{"formula": "bixbyite scandia", "case": "Cd_Sc, Wyckoff 8a site, 6-fold coordinated by O, mean neighbour distance 2.12 Å", "xc": "HSE06", "remark": "this charge state isn't settled", "distance from the Cd atom to its nearest neighbour, O (charge +1) [Å]": 2.17, "displacement of the Cd atom from the lattice site (charge +1) [Å]": 0.00, "distance from the Cd atom to its nearest neighbour, O (charge -1) [Å]": 2.28, "displacement of the Cd atom from the lattice site (charge -1) [Å]": 0.00}
{"formula": "Pb2ZrTiO6 (PZT 50/50)", "sg": "R3m, #160", "case": "Cd_Pb, Wyckoff 3a site, 9-fold coordinated by O, mean neighbour distance 2.77 Å", "xc": "DD-RSH-CAM", "remark": "this charge state isn't settled", "distance from the Cd atom to its nearest neighbour, O (charge 0) [Å]": 2.27, "displacement of the Cd atom from the lattice site (charge 0) [Å]": 0.49, "distance from the Cd atom to its nearest neighbour, O (charge -1) [Å]": 2.46, "displacement of the Cd atom from the lattice site (charge -1) [Å]": 0.10, "distance from the Cd atom to its nearest neighbour, O (charge -2) [Å]": 2.85, "displacement of the Cd atom from the lattice site (charge -2) [Å]": 0.30}